Relaxed structures from a DFT study of Ni on Ga's site in GaAl7N8 (Cm)

They can include metastable forms and reference structures, such as a clean host or a free molecule. Learned potentials proposed many of the starting structures, and made any amorphous part.

A periodic cell (Al28Ga3N32Ni, charge -3), relaxed in DD-RSH-CAM with forces of up to 0.13 eV/Å left:
64
Lattice="-5.0094 -6.2314 -5.3961 5.0094 -6.2314 5.3961 -5.0098 -6.2314 5.3975" pbc="T T T"
Al -4.986 -7.789 -2.718
Al -7.513 -9.362 -1.805
N -4.381 -9.343 -1.799
Al -2.497 -9.337 -1.807
N -4.421 -6.229 -1.771
Al -2.522 -6.23 -1.795
Al -2.496 -3.122 -1.807
N -6.829 -12.461 0.021
Al -4.894 -12.461 0.008
N -6.955 -9.361 -0.02
Al 0.009 -9.412 0.014
Ga -5.016 -9.341 0.02
N -1.916 -9.333 0.006
Al -5.001 -6.23 0.035
N -1.972 -6.229 0.01
Ga -0.015 -6.23 -0.008
N -1.915 -3.126 0.005
Al 0.01 -3.048 0.014
N -2.175 -12.461 0.087
Al -7.544 -10.926 0.904
Al -2.491 -10.899 0.924
N -4.408 -7.765 0.94
Al -2.512 -7.79 0.93
N 0.603 -7.809 0.882
Al -2.513 -4.67 0.93
N 0.602 -4.651 0.881
N -4.4 -10.903 0.956
N 0.668 -10.771 1.002
N 0.668 -1.691 1.004
N -6.895 -14 2.724
Al -5.006 -14.026 2.713
N -1.891 -14.032 2.727
N -6.895 -10.923 2.725
Al -5.006 -10.896 2.713
N -1.891 -10.889 2.727
Al 0.024 -10.902 2.678
N -1.829 -7.813 2.692
Al 0.062 -7.801 2.685
Al 0.062 -4.658 2.686
N -1.829 -4.647 2.692
Al -5.027 -7.73 2.788
N -4.164 -6.23 3.396
N -4.408 -15.57 3.6
N -4.377 -12.461 3.557
Al -2.476 -12.461 3.589
N -4.408 -9.352 3.6
Al -2.503 -9.329 3.592
N 0.628 -9.347 3.597
Al -2.386 -6.23 3.606
N 0.616 -6.23 3.566
Al 2.624 -6.229 3.627
N -1.908 -12.461 5.397
Ga -0.006 -9.35 5.417
N -1.945 -9.33 5.377
Al -2.523 -14.044 6.274
Al -2.524 -10.879 6.274
N 0.601 -10.927 6.336
Al -2.535 -7.765 6.299
Al 2.519 -7.792 6.32
N 0.609 -7.787 6.351
N -1.943 -14.068 8.036
N -1.945 -10.853 8.035
Al -0.02 -10.961 8.186
Ni -0.367 -12.457 10.21

A periodic cell (Al28Ga3N32Ni, charge -3), relaxed in DD-RSH-CAM with forces of up to 0.10 eV/Å left:
64
Lattice="-5.0094 -6.2314 -5.3961 5.0094 -6.2314 5.3961 -5.0098 -6.2314 5.3975" pbc="T T T"
Al -4.987 -7.783 -2.728
Al -7.509 -9.357 -1.805
N -4.376 -9.337 -1.815
Al -2.492 -9.337 -1.804
N -4.423 -6.23 -1.776
Al -2.523 -6.229 -1.793
Al -2.492 -3.122 -1.804
N -6.823 -12.461 0.013
Al -4.886 -12.462 0.012
N -6.963 -9.355 -0.016
Ga -5.022 -9.336 0.009
N -1.923 -9.333 0.01
Al -5.002 -6.229 0.034
N -1.971 -6.231 0.012
Ga -0.012 -6.23 -0.006
N -1.923 -3.127 0.011
N -2.245 -12.461 0.103
Al -7.541 -10.928 0.894
Al -2.516 -10.893 0.928
N -4.421 -7.768 0.937
Al -2.524 -7.788 0.933
N 0.6 -7.822 0.878
Al -2.523 -4.673 0.933
N 0.601 -4.637 0.877
N -4.42 -10.892 0.953
N 0.651 -10.817 0.97
N 0.65 -1.641 0.968
N -6.903 -13.999 2.719
Al -5.013 -14.03 2.711
N -1.89 -14.03 2.721
N -6.902 -10.923 2.719
Al -5.012 -10.893 2.711
N -1.889 -10.893 2.721
Al 0.022 -10.908 2.67
N -1.817 -7.825 2.686
Al 0.066 -7.803 2.683
Al 0.066 -4.656 2.682
N -1.817 -4.634 2.686
Al -5.018 -7.721 2.801
N -4.115 -6.23 3.33
N -4.401 -15.569 3.594
N -4.382 -12.461 3.552
Al -2.481 -12.461 3.585
N -4.401 -9.353 3.594
N 0.633 -9.353 3.582
Al -2.5 -9.333 3.59
Al -2.356 -6.229 3.585
N 0.623 -6.229 3.563
Al 2.628 -6.23 3.654
Al -5.008 -15.656 5.396
N -1.908 -12.462 5.394
Ga -0.014 -9.355 5.405
Al -5.009 -9.267 5.396
N -1.955 -9.335 5.379
Al -2.524 -14.037 6.278
Al -2.523 -10.885 6.278
N 0.589 -10.921 6.335
Al -2.532 -7.763 6.29
Al 2.493 -7.797 6.324
N 0.59 -7.801 6.35
N -1.943 -14.058 8.048
N -1.944 -10.864 8.048
Al -0.01 -10.971 8.199
Ni -0.22 -12.461 10.445

A periodic cell (Al28Ga3N32Ni, charge +1, net moment 4 μB), relaxed in DD-RSH-CAM with forces of up to 0.21 eV/Å left:
64
Lattice="-5.0094 -6.2314 -5.3961 5.0094 -6.2314 5.3961 -5.0098 -6.2314 5.3975" pbc="T T T"
Al -5.001 -7.791 -2.702
N -4.388 -9.344 -1.839
Al -2.484 -9.347 -1.805
N -4.415 -6.23 -1.799
Al -2.5 -6.23 -1.828
Al -2.484 -3.113 -1.805
N -6.907 -12.461 0.003
Al -4.997 -12.461 0.002
N -6.97 -9.341 0
Ga -5.003 -9.348 -0.005
N -1.901 -9.346 -0.001
Al -4.994 -6.23 -0.001
N -1.974 -6.23 0.001
N -1.901 -3.114 -0.001
Al -7.507 -10.911 0.901
N -4.389 -10.931 0.915
Al -2.49 -10.905 0.9
N 0.612 -10.88 0.913
N -4.396 -7.753 0.919
Al -2.49 -7.811 0.916
N 0.6 -7.817 0.916
Al -2.49 -4.649 0.916
N 0.6 -4.642 0.916
N 0.612 -1.579 0.913
N -6.91 -14.017 2.699
Al -5.002 -14.022 2.687
N -1.902 -14.021 2.703
N -6.91 -10.905 2.7
Al -5.002 -10.9 2.687
N -1.902 -10.902 2.703
Al 0.008 -10.9 2.694
Al -5 -7.784 2.706
N -1.898 -7.791 2.704
Al 0.01 -7.788 2.707
N -1.898 -4.668 2.704
Al 0.01 -4.671 2.707
N -4.417 -15.574 3.591
Al -2.507 -15.576 3.592
N -4.396 -12.461 3.557
Al -2.477 -12.461 3.592
N -4.417 -9.348 3.59
Al -2.507 -9.347 3.592
N 0.621 -9.347 3.557
N -4.389 -6.23 3.569
Al -2.484 -6.23 3.602
N 0.597 -6.23 3.594
Al 2.508 -6.23 3.595
Al -5.001 -15.587 5.389
Ga -4.977 -12.461 5.388
N -1.903 -12.461 5.398
Al -5.001 -9.335 5.389
N -1.96 -9.35 5.397
Ga 0.006 -9.343 5.392
Ni -4.995 -6.23 5.397
N 3.08 -6.23 5.392
Al -2.489 -14.016 6.301
Al -2.49 -10.907 6.301
N 0.613 -10.938 6.316
Al -2.498 -7.78 6.297
N 0.62 -7.76 6.311
Al 2.52 -7.786 6.296
N -1.902 -14.015 8.093
N -1.902 -10.907 8.093
Al 0.009 -10.907 8.102

A periodic cell (Al28Ga3N32Ni, charge +1, net moment 2 μB), relaxed in DD-RSH-CAM with forces of up to 0.15 eV/Å left:
64
Lattice="-5.0094 -6.2314 -5.3961 5.0094 -6.2314 5.3961 -5.0098 -6.2314 5.3975" pbc="T T T"
Al -5.007 -7.783 -2.682
Al -7.519 -9.355 -1.799
N -4.381 -9.343 -1.844
Al -2.486 -9.337 -1.809
N -4.415 -6.23 -1.799
Al -2.509 -6.23 -1.801
Al -2.486 -3.123 -1.809
N -1.989 -12.461 0.003
N -6.963 -9.357 0.001
Ga -5.003 -9.344 -0.009
N -1.901 -9.332 -0.002
Al -5.003 -6.23 0.006
N -1.952 -6.23 -0.007
Ga -0.005 -6.23 -0.002
N -1.901 -3.127 -0.003
Al -7.499 -10.908 0.905
N -4.373 -10.944 0.911
N 0.585 -10.895 0.905
Al -2.485 -10.836 0.942
N -4.397 -7.76 0.922
Al -2.503 -7.773 0.901
N 0.618 -7.822 0.918
Al -2.503 -4.686 0.901
N 0.618 -4.637 0.919
N 0.585 -1.565 0.905
N -6.905 -14.011 2.69
Al -4.997 -14.008 2.701
N -1.892 -14.028 2.713
N -6.904 -10.911 2.69
Al -4.997 -10.915 2.701
N -1.892 -10.894 2.714
Al 0.003 -10.908 2.714
Al -5.007 -7.802 2.695
N -1.898 -7.784 2.7
Al 0.009 -7.796 2.694
N -1.898 -4.675 2.7
Al 0.009 -4.663 2.694
Al 2.511 -6.23 3.519
N -4.414 -15.571 3.592
N -4.379 -12.461 3.56
Al -2.487 -12.461 3.603
N -4.414 -9.352 3.593
Al -2.509 -9.336 3.597
N 0.628 -9.348 3.552
N -4.412 -6.23 3.579
Al -2.48 -6.23 3.59
N 0.614 -6.23 3.6
Al -5.009 -15.563 5.386
N -1.904 -12.461 5.404
Al -5.009 -9.359 5.386
N -1.954 -9.334 5.397
Ga 0.006 -9.347 5.388
Ni -4.925 -6.23 5.392
N -1.907 -6.23 5.396
Al 0.006 -6.23 5.392
Al -2.501 -14.023 6.294
Al -2.501 -10.899 6.295
N 0.612 -10.931 6.318
Al 2.524 -7.855 6.338
Al -2.49 -7.783 6.301
N 0.636 -7.747 6.307
N -1.893 -14.024 8.091
N -1.893 -10.899 8.091
Al 0.002 -10.889 8.091
